Simulation summary

[PET-OMAD-S (machine-learned potential)] Sc5SeS5 in C2/m, (100) surface, 16.4 Å film: surface energy σ = 1.57 J/m²
[HSE06] YScInAl in P4mm, Cd incorporated on the In sublattice (CdIn), 1 in 8: ΔE_sub = 0.10 eV
[PBEsol] Y3Pt2AgIn3 in P31m, neutral missing In atom (VIn), 27-atom cell, from the pure elements: formation energy = 1.22 eV
[HSE06] RbLaSe2 (11-20) surface in R-3m, 17.6 Å film: calculated direct band gap = 2.756 eV
[HSE12] Ta3V8Au in P3m1: bulk modulus B = 214 GPa
[PBEsol] TaNbMo2 in P4/mmm, Zr substituting for Ta, 1 in 8: density of states within about 0.4 eV of the Fermi energy = 0.712 states/eV per atom
[sX-LDA] SrAuP (11-20) surface in P6_3/mmc, 6.5 Å film: EA = 3.98 eV
[AM05] ZrTi3Au4 in P4mm, Hf substituting for Zr, 1 in 4: density of states within about 0.4 eV of the Fermi energy = 0.612 states/eV per atom
[PBEsol] Ra2PdO3 in Immm: volume = 18.3 Å³/atom
[OFR2] Ta3W2Mo in Cmmm, Ag incorporated on the Mo sublattice (AgMo), 25% Ag: density of states within about 0.4 eV of the Fermi energy = 0.678 states/eV per atom
[vdW-DF-cx] InGa2TeSe2 in Cm (remark: doubtful: it includes the strain energy of another functional's geometry): formation enthalpy = -0.45 eV per atom
[PBEsol] Hf2Nb2CN2 (1 0 0) surface in Imm2, 6.6 Å film: WF = 3.11 eV
[MS-B86bl] Ge2N2O in Cm, Ir incorporated on the Ge sublattice (IrGe), 1 in 12: net μ_spin per cell = 1 μ_B, maximum local spin moment = 0.557 μ_B
[optB88-vdW] lithium silicofluoride in P321 (remark: doubtful): direction-averaged hole mass mh (harmonic mean) = 4.919 m_e
[HSE06] Rb2NiCl5 in I4mm: volume = 30.9 Å³/atom
[r2SCAN] Sr2Au4Ge3As in P-4m2, neutral missing Ge atom (VGe) (4-fold site), 30-atom cell: mean outward relaxation of the nearest neighbours around the defect = 0.080 angstrom, maximum host-atom displacement = 0.114 angstrom
[r2SCAN+SOC] AuCu2 (1 1 0) surface in I4/mmm, 10.8 Å film: WF = 4.98 eV
[OFR2] Ta4Mo3 in P6/mmm: volume = 17.2 Å³/atom
[HSE06] MoPt2Ge3 (1 1 0) surface in Pmc2_1, 10.1 Å film: WF = 4.71 eV
[r2SCAN] Nb2WTiO8 (0 1 0) surface in Cmmm, 10.3 Å film: ⟨dNN⟩ = 1.933 angstrom, geometric slab thickness excluding atomic radii = 9.460 angstrom, shortest interatomic distance = 1.803 angstrom
[HSE06] La2YNi in Pnma, neutral La interstitial (La_i), 32-atom cell, from the pure elements (remark: doubtful: it includes the strain energy of another functional's geometry): formation energy = 2.81 eV
[HSE06] TiSnS4 in P222_1, neutral missing Ti atom (VTi), 24-atom cell, from the pure elements (remark: doubtful: it includes the strain energy of another functional's geometry): formation energy = 6.05 eV
[r2SCAN+SOC] ordered Zr3Ga0.5Al0.5 in P-6m2, neutral missing Zr atom (VZr) (site 1 of 2), 24-atom cell, from the pure elements: formation energy = 1.88 eV
[HSE12] CaAuIn (1 0 0) surface in Pnma, 3.6 Å film: calculated band gap = 0.00 eV